First-principles data

According to r²SCAN, an O atom (bonded to 1 In, 2 Ga and 1 Zn; 2.92 Å from the defect) at interstitial H (charge +1; as a hydroxyl; nearest metals Zn at 2.5 Å, Ga at 2.5 Å, Zn at 2.5 Å, Ga at 2.7 Å and Zn at 3.0 Å) in a-InGaZnO₄ at a low density of 5.53 g/cm³ (remark: not checked against measurements; a learned potential made the glass; without the cell's charged background, about 0.2 eV higher per unit of positive charge; with the core hole its sign may differ) has an initial-state O 1s binding-energy shift (relative to its element's mean in the defect-free film) of 1.36 eV and an initial-state O 1s binding-energy shift (relative to the same atom without the defect) of 0.21 eV.